DFT results

formula & space group & system & theory & remark & result \\
\hline
wurtzite GaN & P63mc & As on N's site, charge +1, spin 1/2, about C1 symmetry, nucleus: Ga with 3 N at 1.91 to 1.93 Å and 1 As at 2.31 Å, 2.31 Å from the atom with the most spin & DD-PBE0 on HSE06 geometries & - & ⁶⁹Ga quadrupole coupling constant 27.5 MHz; Voronoi atomic spin population ρ 0.029 electrons \\
splitting of a free GeH$_{2}$Cl$_{2}$ molecule into neutral GeH$_{2}$Cl and Cl fragments & - & - & B2GP-PLYP-D3(BJ)//ωB97X-D3(BJ) & not checked against measurements & BDE(0 K) 4.05 eV \\
α-AlF$_{3}$(11$\bar{2}$0) & - & top Al atom (originally bonded to 5 F) carrying 2 acac (the surface has 2 F fewer), 1.39 nm² cell & r2SCAN+rVV10 & a state may be metastable & Bader atomic charge of Al 2.66 e; total Bader charge of the ligands -1.67 e; Δz(Al), outward positive 0.16 Å; d$_{min}$(Al–surface) 1.82 Å; number of bonds still linking the Al atom to the surface 4 \\
gaseous AlH2(OtBu) & - & name: (tert-butoxo)dihydridoaluminium & r2SCAN-D4//ωB97X-D3(BJ) & not checked against measurements & IE_v 9.43 eV; IE_ad 8.95 eV \\
CF$_{2}$ on an a-SiO$_{2}$ slab with a surface density of 4.1 F per nm² & - & coverage 0.69 per nm², reacted: its C on 1 O and 1 Si, inserted into a surface bond, and in the surface 1 Si-O bond opened & rev-vdW-DF2//r2SCAN+rVV10 & not checked against measurements; one small patch, and a learned potential made the glass; the surface is metastable, as it has a lower form; other products may be lower & adsorption energy of the reacted state relative to the gas-phase molecule (negative if exothermic) -1.56 eV \\
bare RuAl(110) & - & C atom (bonded to H, 2 C and Co; one of 6 alike) of intact adsorbed CoCp2, coverage 1.00 per nm² & r2SCAN ΔSCF on r2SCAN+rVV10 geometries & its lab check passed, but had no case like this; partly dissociated, with a bond stretched by over 18%; at best metastable, as a reacted form is lower & C 1s core-level binding energy relative to E$_{F}$ (calibrated against one experimental peak) 284.38 eV \\
amorphous In-Ga-Zn oxide (In:Ga:Zn = 1:1:4) & - & O atom (neighbours Zn at 1.93 Å (which has 4 O), Zn at 1.93 Å (4 O), Zn at 1.94 Å (3 O); 2.42 Å from the defect) at interstitial H (charge 0; as H on metal; nearest metals Zn at 1.8 Å, Zn at 1.8 Å, Ga at 3.1 Å, In at 3.1 Å and Zn at 3.2 Å) & LAK on r2SCAN geometries & a learned potential made the glass; the structure isn't a minimum in HSE06; this form is never the stable one in HSE06 & s-orbital spin population in the atom's PAW sphere 0.006 electrons; p component of the local spin magnetization in the PAW sphere 0.153 electrons \\
gas-phase dissociation BMe2(OtBu) → BMe(OtBu) + CH3 & - & - & r2SCAN-D4//ωB97X-D3(BJ) & not checked against measurements & BDE(0 K) 3.88 eV \\
ZnSe & F-43m & interstitial Na at the intrinsic stacking fault on (111), charge +1 & PBEsol on r2SCAN geometries & not checked against measurements & minimum segregation energy over sites in the planar fault, for the side of the polar fault on which the defect has the lower energy, negative if bound to the fault -0.324 eV \\
perovskite SrZrO3 & - & (111) film at 0% biaxial strain, space group Pnma, pseudocubic axes a ≤ b ≤ c, single domain at 0 K and fixed strain & DFT-PBEsol & not checked against measurements & mean zero-frequency dielectric permittivity ε(0) 37.6; static dielectric constant perpendicular to the film 38.9; static ε$_{r}$ (E ∥ a) 39.7; static ε$_{r}$ along b 36.5; zero-frequency relative permittivity for E ∥ c 36.5 \\
the aqueous cleavage of the Sn-O bond of Sn(OH)3-OSi(OH)3 (a cluster model of a silicate of Sn) by H2O2 (keeping its O-O bond) & - & 3 further explicit waters, etchant at 1 mol/L, a path on which the metal first binds the new group & ωB97M-V/C-PCM//B3LYP-D4 & this method missed its lab check; the change with temperature is unreliable; the metal has fewer neighbors than in many solids, so may react far more easily than its film; the metal may hold too few waters; ωB97M-V's barriers on metals are below measured ones; forms with a further bridge, which can be much lower, were left out & log10(k$_{Eyring}$/s⁻¹) per bond at 80 °C with 1 mol/L etchant 5.2 \\
surface reaction CH(ads) + O(ads) → OH(ads) + C(ads) on Cu(111) & - & - & harmonic transition-state theory on optB88-vdW//rev-vdW-DF2 & the same calculation in rev-vdW-DF2 missed its lab check on barriers & log10 of the forward rate constant in site⁻¹ s⁻¹ at 200 °C and unit coverages -4.2; log10 of the forward rate constant in site⁻¹ s⁻¹ at 300 °C and unit coverages -1.2; log10 of the forward rate constant in site⁻¹ s⁻¹ at 400 °C and unit coverages 1.0; log10 of the backward rate constant in site⁻¹ s⁻¹ at 300 °C and unit coverages 5.0 \\